DFT results

Calculations on the (100) surface plane of Ru2 Si2 Yb1 [No. 139] (8.3-Å-thick slab) with BEEF-vdW yield a workfunction of 4.47 eV.
With DFT-r2SCAN, we obtain for the (11-20) surface plane of Ir [No. 166] (10.8-Å-thick slab) a workfunction of 4.92 eV. As measured, Ir (phase not stated) has a work function of 5.4 eV (Richardson work function, thermionic emission).
Calculations on a film with its surfaces parallel to the (010) planes of Ru1 Se1 Sn1 (thickness ≈ 9 Å, indices referred to the ordered cell, Te substituted for the outermost Se) with DFT-HSE06 yield a workfunction of 4.50 eV.
With DFT-r2SCAN, we obtain for the (100) surface plane of Mo3 Si3 Ti2 [No. 72] (9.6-Å-thick slab) a workfunction of 3.95 eV.
Calculations on the (110) surface plane of Ag2 In1 Zr1 [No. 99] (4.5-Å-thick slab) with MS-PBEl yield a workfunction of 4.03 eV.
Calculations on the (11-20) surface of HfTiN [P3m1] (15.5 Å film) with r²SCAN+SOC yield a workfunction of 3.16 eV.
Calculations on the (001) surface plane of Au2 Cu1 Sn4 [No. 12] (17.6-Å-thick slab) with DFT-r2SCAN yield a workfunction of 4.42 eV.
Calculations on a film with its surfaces parallel to the (101) planes of La1 Sc5 Zn4 (thickness ≈ 10 Å, indices referred to the ordered cell, Hf substituted for the outermost Sc) with DFT-HSE06 yield a workfunction of 3.70 eV.
With DFT-HSE06, we obtain for a film with its surfaces parallel to the (100) planes of Mo1 Ta1 W1 (approximately 13 Å thick, with Nb on the outermost Mo sites) a workfunction of 4.12 eV.
Calculations on a free-standing 2D crystal of Sc1 Te3 with DFT (LDA) (remark: doubtful) yield a workfunction of 4.74 eV.
With DFT-r2SCAN, we obtain for the (001) surface plane of Ba4 Ca3 Sr2 [No. 12] (9.9-Å-thick slab) a workfunction of 2.34 eV.
Calculations on the (100) surface plane of Cu1 Ga1 Pt2 [No. 139] (7.9-Å-thick slab) with DFT (LDA) yield a workfunction of 5.17 eV.